{"compound": "NiAs-type magnesium telluride", "system": "(10-10) surface plane, 10.9 Å thick", "method": "PBE", "remark": "doubtful: it includes the strain energy of another functional's geometry", "surface formation energy [J/m²]": 0.40}
{"compound": "δ′-niobium nitride", "space_group": "P6₃/mmc", "system": "(10-10) surface plane, 5.2 Å thick", "method": "PET-OMat-S (machine-learned potential)", "surface formation energy [J/m²]": 1.64}
{"compound": "tetragonal ordered Mg₀.₂Hg₀.₈Te", "space_group": "I-4m2", "system": "(100) surface plane, 6.9 Å thick", "method": "PBE", "remark": "doubtful: it includes the strain energy of another functional's geometry", "surface formation energy [J/m²]": 0.21}
{"compound": "monoclinic ordered Mg₀.₅Zn₀.₅O", "space_group": "Cm", "system": "(010) surface plane, 8.2 Å thick", "method": "PBEsol", "surface formation energy [J/m²]": 1.26}
{"compound": "orthorhombic AgCuS (silver copper sulfide)", "space_group": "Cmcm", "system": "(100) surface plane, 7.8 Å thick", "method": "PBEsol", "surface formation energy [J/m²]": 0.31}
{"compound": "AuPdSn2", "space_group": "P-3m1", "system": "(11-20) surface, 6.3 Å film", "method": "PET-MAD-S 1.6 (machine-learned potential)", "surface formation energy [J/m²]": 0.88}
{"compound": "Ga", "space_group": "Cmce", "system": "(010) surface, 15.5 Å film", "method": "PBE+rVV10L", "remark": "doubtful: it includes the strain energy of another functional's geometry", "surface formation energy [J/m²]": 1.04, "lab value": "Ga (Cmce): mean surface energy 0.767 J/m² (283 to 293 K)"}
{"compound": "cubic CoFe₂Rh", "space_group": "Fm-3m", "system": "(110) surface plane, 4.1 Å thick", "method": "MACE-MPA-0 (machine-learned potential)", "surface formation energy [J/m²]": 1.96}
{"compound": "AuCu3Sn4", "space_group": "P-3m1", "system": "(10-10) surface, 10.8 Å film", "method": "PBE+D3(BJ)", "remark": "doubtful: it includes the strain energy of another functional's geometry", "surface formation energy [J/m²]": 1.26}
{"compound": "monoclinic ordered Mg₀.₆Zn₀.₄O", "space_group": "C2/m", "system": "(100) surface plane, 13.0 Å thick", "method": "rigid-ion Morse (force field)", "surface formation energy [J/m²]": 2.77}
{"compound": "cubic AuBe", "space_group": "P2₁3", "system": "(001) surface plane, 4.7 Å thick", "method": "PBE", "remark": "doubtful: it includes the strain energy of another functional's geometry", "surface formation energy [J/m²]": 1.33}
{"compound": "hexagonal CoCu", "space_group": "P6₃/mmc", "system": "(10-10) surface plane, 6.4 Å thick", "method": "PET-OMat-S (machine-learned potential)", "surface formation energy [J/m²]": 1.80}
{"compound": "Al", "space_group": "Fm-3m", "system": "(110) surface, 4.3 Å film", "method": "EAM (force field)", "surface formation energy [J/m²]": 1.06, "lab value": "Al (Fm-3m): mean surface energy 1.14 J/m² (in ultra high vacuum or helium)"}
{"compound": "tetragonal CoHfNiSi₂", "space_group": "I-4m2", "system": "(100) surface plane, 5.5 Å thick", "method": "SevenNet-0 (machine-learned potential)", "surface formation energy [J/m²]": 2.03}
{"compound": "Pb2SeTe", "space_group": "R-3m", "system": "(11-20) surface, 8.9 Å film", "method": "PBEsol", "surface formation energy [J/m²]": 0.34}
{"compound": "cubic GeSb (germanium antimonide)", "space_group": "Fm-3m", "system": "(001) surface plane, 14.3 Å thick", "method": "MS2", "remark": "doubtful: it includes the strain energy of another functional's geometry", "surface formation energy [J/m²]": 0.46}
{"compound": "orthorhombic O₄SnW", "space_group": "Cmmm", "system": "(100) surface plane, 13.6 Å thick", "method": "PET-OMat-S (machine-learned potential)", "surface formation energy [J/m²]": 1.71}
{"compound": "tetragonal ordered Ta₀.₅Nb₀.₅Ru", "space_group": "P4/mmm", "system": "(110) surface plane, 4.3 Å thick", "method": "PBEsol", "surface formation energy [J/m²]": 2.60}
{"compound": "monoclinic Cu₃In₂O₆Sc", "space_group": "C2/m", "system": "(010) surface plane, 14.8 Å thick", "method": "r²SCAN+D3(BJ)-ATM", "remark": "doubtful: it includes the strain energy of another functional's geometry", "surface formation energy [J/m²]": 1.20}
{"compound": "Nb", "space_group": "Im-3m", "system": "(111) surface, 4.8 Å film", "method": "PET-MAD-S 1.6 (machine-learned potential)", "surface formation energy [J/m²]": 2.62, "lab value": "Nb (Im-3m): mean surface energy 2.1 J/m² (high temperature, near melting point)"}
{"compound": "monoclinic LiSn", "space_group": "P2/m", "system": "(110) surface plane, 8.1 Å thick", "method": "LDA", "remark": "doubtful: it includes the strain energy of another functional's geometry", "surface formation energy [J/m²]": 0.64}
{"compound": "tetragonal Li₄NH (lithium nitride hydride)", "space_group": "I4₁/a", "system": "(001) surface plane, 7.4 Å thick", "method": "PBEsol", "surface formation energy [J/m²]": 0.87}
{"compound": "zinc-blende aluminum phosphide", "system": "(110) surface plane, 17.4 Å thick", "method": "SCAN", "remark": "doubtful: it includes the strain energy of another functional's geometry", "surface formation energy [J/m²]": 1.06}
{"compound": "wurtzite BeO", "space_group": "P63mc", "system": "(10-10) surface, 4.7 Å film", "method": "PBE", "remark": "doubtful: it includes the strain energy of another functional's geometry", "surface formation energy [J/m²]": 1.79}